{"compound": "BAs", "space_group": "F-43m", "system": "in shear on (111) along [11-2], other stresses relaxed", "method": "r2SCAN meta-GGA", "remark": "not checked against measurements; another distortion may set in much earlier", "engineering shear strain γm corresponding to the stress maximum [%]": 42}
{"compound": "MgO", "space_group": "#225", "system": "pure shear stress on the (001) plane in the [110] direction", "method": "RPBE", "remark": "not checked against measurements", "engineering shear strain γm corresponding to the stress maximum [%]": 21}
{"compound": "MoSi2", "space_group": "#139", "system": "C11b-type structure, fully relaxed shear deformation in the (001)[110] system", "method": "GGA-PBEsol", "remark": "not checked against measurements", "engineering shear strain γm corresponding to the stress maximum [%]": 24.5}
{"compound": "Si", "space_group": "#227", "system": "pure shear stress on the (111) plane in the [1-10] direction", "method": "RPBE", "remark": "not checked against measurements", "engineering shear strain γm corresponding to the stress maximum [%]": 28}
{"compound": "TiSi2", "space_group": "#70", "system": "C54 crystal, b axis shortest and c longest, [100](001) shear loading, all stresses but the applied shear relaxed", "method": "r2SCAN meta-GGA", "remark": "not checked against measurements", "engineering shear strain γm corresponding to the stress maximum [%]": 24.5}
{"compound": "GaN", "space_group": "#186", "system": "wurtzite, (11-22)[-1-123] shear, all other stress components relaxed", "method": "GGA-PBEsol", "remark": "not checked against measurements", "engineering shear strain γm corresponding to the stress maximum [%]": 26.2}
{"compound": "CeO2", "space_group": "#225", "system": "CaF2-type, under pure shear stress on (111) along [11-2]", "method": "RPBE", "remark": "not checked against measurements; in r2SCAN an instability sets in before the peak", "engineering shear strain γm corresponding to the stress maximum [%]": 21}
{"compound": "ZrB2", "space_group": "#191", "system": "AlB2-type crystal, [0001] shear loading on (10-10), cell otherwise free to relax", "method": "r2SCAN meta-GGA", "remark": "not checked against measurements; the crystal gives way abruptly", "engineering shear strain γm corresponding to the stress maximum [%]": 27.1}
{"compound": "RuAl", "space_group": "Pm-3m", "system": "in shear on (110) along [1-11], other stresses relaxed", "method": "RPBE", "remark": "not checked against measurements; in r2SCAN an instability sets in before the peak", "engineering shear strain γm corresponding to the stress maximum [%]": 24.5}
{"compound": "SiO2", "space_group": "#152", "system": "alpha-quartz form, pure shear stress on (11-20) along [0001], cell otherwise relaxed", "method": "GGA-PBEsol", "remark": "not checked against measurements; the functionals may not fail in the same way; the indices depend on the axes' setting, which may be turned 180° about c from the usual one; the crystal gives way abruptly", "engineering shear strain γm corresponding to the stress maximum [%]": 9.6}
{"compound": "TaLiO3", "space_group": "#161", "system": "LiNbO3-type crystal, [0-111] shear loading on (01-12), cell otherwise free to relax", "method": "GGA-PBEsol", "remark": "not checked against measurements", "engineering shear strain γm corresponding to the stress maximum [%]": 17.5}
{"compound": "NbLiO3", "space_group": "#161", "system": "LiNbO3-type crystal, [2-1-10] shear loading on (0001), cell otherwise free to relax", "method": "RPBE", "remark": "not checked against measurements", "engineering shear strain γm corresponding to the stress maximum [%]": 10.5}
{"compound": "C", "space_group": "#227", "system": "pure shear stress on the (110) plane in the [001] direction", "method": "r2SCAN meta-GGA", "remark": "not checked against measurements", "engineering shear strain γm corresponding to the stress maximum [%]": 19.2}
{"compound": "Ge", "space_group": "Fd-3m", "system": "in shear on (001) along [110], other stresses relaxed", "method": "GGA-PBEsol", "remark": "not checked against measurements", "engineering shear strain γm corresponding to the stress maximum [%]": 24.5}
{"compound": "Pt", "space_group": "#225", "system": "pure shear stress on the (111) plane in the [11-2] direction", "method": "GGA-PBEsol", "remark": "not checked against measurements; sensitive to the electronic smearing", "engineering shear strain γm corresponding to the stress maximum [%]": 5.8}
{"compound": "Au", "space_group": "#225", "system": "pure shear stress on the (001) plane in the [100] direction", "method": "RPBE", "remark": "not checked against measurements; so low a stress is rough, and there may be a later peak", "engineering shear strain γm corresponding to the stress maximum [%]": 6.1}
{"compound": "GaAs", "space_group": "#216", "system": "pure shear stress on the (111) plane in the [-1-12] direction", "method": "RPBE", "remark": "not checked against measurements", "engineering shear strain γm corresponding to the stress maximum [%]": 28}
{"compound": "Fe", "space_group": "Im-3m", "system": "in shear on (112) along [-1-11], other stresses relaxed", "method": "GGA-PBEsol", "remark": "not checked against measurements; functionals differ widely for this metal", "engineering shear strain γm corresponding to the stress maximum [%]": 19}
{"compound": "TiN", "space_group": "#225", "system": "pure shear stress on the (001) plane in the [100] direction", "method": "RPBE", "remark": "not checked against measurements", "engineering shear strain γm corresponding to the stress maximum [%]": 28}
{"compound": "Si3N4", "space_group": "#176", "system": "β-Si3N4 type, pure shear stress on the (0001) plane in the [-12-10] direction", "method": "RPBE", "remark": "not checked against measurements; the crystal gives way abruptly", "engineering shear strain γm corresponding to the stress maximum [%]": 28}
{"compound": "NiSi", "space_group": "#62", "system": "MnP structure with b < a < c, sheared on the (100) plane in the [010] direction, remaining stresses relaxed to zero", "method": "GGA-PBEsol", "remark": "not checked against measurements; not well converged with the k-mesh, so an early peak may not be real", "engineering shear strain γm corresponding to the stress maximum [%]": 10.5}
{"compound": "AlN", "space_group": "#186", "system": "wurtzite, (10-11)[-12-10] shear, all other stress components relaxed", "method": "r2SCAN meta-GGA", "remark": "not checked against measurements", "engineering shear strain γm corresponding to the stress maximum [%]": 24.5}
{"compound": "Cu", "space_group": "#225", "system": "pure shear stress on the (110) plane in the [1-10] direction", "method": "RPBE", "remark": "not checked against measurements", "engineering shear strain γm corresponding to the stress maximum [%]": 14}
{"compound": "TaN", "space_group": "#187", "system": "WC-type crystal, [0001] shear loading on (10-10), cell otherwise free to relax", "method": "GGA-PBEsol", "remark": "not checked against measurements", "engineering shear strain γm corresponding to the stress maximum [%]": 15}